{"compound": "WSeTe", "system": "ultrathin sheet", "method": "LDA", "computed E_g^dir [eV]": 1.405}
{"compound": "CoNiSi4", "space_group": "R-3m", "method": "PBEsol", "DOS near E_F (about ±0.4 eV) [states/eV per atom]": 0.183}
{"compound": "GaSe", "system": "ultrathin sheet, 180°-twisted bilayer, Se-on-Se stacking", "method": "PBE+D3(BJ)", "computed E_gap [eV]": 1.68}
{"compound": "TaNbCN", "space_group": "#25", "system": "superlattice period 4 + 4", "method": "r²SCAN+SOC", "DOS near E_F (about ±0.4 eV) [states/eV per atom]": 0.509}
{"compound": "Cu₆PdRhN₂", "space_group": "#123", "system": "superlattice period 1 + 1", "method": "MACE-MPA-0 (machine-learned potential)", "formation energy from the elements [eV atom⁻¹]": 0.21}
{"compound": "Y₂GaN₃", "space_group": "#164", "method": "PBE", "formation energy from the elements [eV atom⁻¹]": -1.07}
{"compound": "Bi₂Se₂Te", "system": "ultrathin sheet", "method": "HSE06@PBE", "computed E_g^dir [eV]": 1.904}
{"compound": "CsLu₂CAs", "space_group": "#99", "method": "PBE", "remark": "doubtful: it includes the strain energy of another functional's geometry", "formation energy from the elements [eV atom⁻¹]": -0.37}
{"compound": "L10 NiPd", "space_group": "#123", "system": "superlattice period 1 + 1", "method": "RPBE", "atomic volume [Å³ per atom]": 13.6}
{"compound": "BaSrTi2O6", "space_group": "P4mm", "system": "1 + 1 superlattice", "method": "HSE06", "computed E_gap [eV]": 3.21, "experiment": "Ba0.5Sr0.5TiO3 (alloy, Pm-3m): optical gap 3.96 eV (film)"}
{"compound": "In3AlP4", "space_group": "Cm", "method": "PBEsol", "density ρ [g/cm^3]": 4.277, "⟨d_NN⟩ [Å]": 2.452, "lattice parameter a [Å]": 13.53, "unit-cell parameter b [Å]": 4.083, "c lattice constant [Å]": 7.067, "β (conventional cell) [deg]": 100.0}
{"compound": "ordered In₀.₅Ga₀.₅S₀.₅Se₀.₅", "system": "ultrathin sheet, bilayer, parallel stacking, Se over S", "method": "HSE06+D3(BJ)", "computed E_gap [eV]": 2.23}
{"compound": "CuAgAl₂Se₄", "space_group": "#7", "system": "superlattice period 2 + 2", "method": "PET-MAD-S 1.6 (machine-learned potential)", "modulus of rigidity (Hill average) [GPa]": 22.14, "Hill-averaged Young's modulus [GPa]": 59.16}
{"compound": "ordered AgGa₀.₅Al₀.₅Se₂", "space_group": "#82", "method": "PBEsol", "directionally averaged hole effective mass (harmonic mean) [m_0]": 0.217}
{"compound": "Si", "system": "sheet, two layers, parallel, Si over Si", "method": "SCC-DFTB (tight binding)", "DOS near E_F (about ±0.2 eV) [states/eV per atom]": 0.090}
{"compound": "PtSe2", "system": "sheet, two layers, parallel, Se over Pt", "method": "PBE+D3(BJ)", "computed E_g^dir [eV]": 1.091}